{"compound": "Ca2HfSe4", "space_group": "I4/mmm", "method": "PET-MAD-S 1.6 (machine-learned potential)", "cell volume per atom [Å3/atom]": 27.7}